Computed values

## Hg2ZnS2Se [Cm], P substituting for S (site 4 of 4), 1 in 12
MS1 results
remark: doubtful: it includes the strain energy of another functional's geometry
energy of substitution: 1.6 eV

## ZrClBr2 [Cmcm]
r2SCAN+rVV10 results
remark: doubtful: it includes the strain energy of another functional's geometry
formation energy: -1.9 eV per atom

## Fe₂CeGe₂ [No. 139]
LDA results
DOS within ~0.4 eV of EF: 1.848 states/eV per atom

## La3SnO [R-3m], Cl substituting for O, 1 in 7
HSE06 results
energy of substitution: 3.6 eV

## AgLaCaTe₃ [No. 11], (0 0 1) facet, 9.5 Å film
PBEsol results
calculated VBM–CBM gap: 0.9 eV

## Ca₂AsH [No. 63]
DD-RSH-CAM results
calculated widest gap in the density of states around EF: 1.967 eV
calculated energy gap between occupied and unoccupied states: 1.967 eV

## Al₃RuNb₈C₄ [No. 44]
PBEsol results
DOS within ~0.4 eV of EF: 0.415 states/eV per atom

## Nb₄TaCN₄ [No. 107], (1 1 0) facet, 4.4 Å film
HSEsol results
DOS within ~0.2 eV of EF: 0.336 states/eV per atom

## Pt₄HfS₄Se₆ [No. 12]
HSE06+D3(BJ) results
calculated lowest direct band-gap energy E_dir: 1.189 eV

## Zn₉Au₂Ca₃ [No. 12], neutral Ca vacancy (next to 2 Au and 14 Zn), 28-atom cell
r2SCAN results
DOS within ~0.4 eV of EF: 0.372 states/eV per atom

## PdHf₂Ge₂ [No. 127], As-on-Ge substitution, 1 in 12
WC results
remark: doubtful: it includes the strain energy of another functional's geometry
energy of substitution: 0.1 eV

## Ag₆La₅Sr, film, in (010) orientation,, about 8 Å thick ({110} on the underlying cubic axes)
MS-PBEl results
remark: doubtful
DOS within ~0.2 eV of EF: 1.002 states/eV per atom

## Sn₃Ge₅SeTe₇ [No. 1], P-on-Te substitution (site 2 of 7), 1 in 14
PBEsol results
remark: doubtful
energy of substitution: 0.5 eV

## PtTa [No. 63]
PBEsol results
remark: without LO-TO splitting
highest phonon wavenumber at q = 0 (without LO–TO splitting): 195 cm^-1

## InPt₄ [No. 74], (0 0 1) facet, 20.8 Å film
HSE06 results
calculated VBM–CBM gap: 0.0 eV

## ScSbS₃ [No. 11], ultrathin sheet, 1 layer
LDA results
electron affinity: 5.1 eV